## Sc6SnGeS4 [C2/m, #12]
LDA results
remark: doubtful: it includes the strain energy of another functional's geometry
formation energy referenced to the P-3m1 phases of Sc3GeS2 and Sc3SnS2: 36.11 meV per atom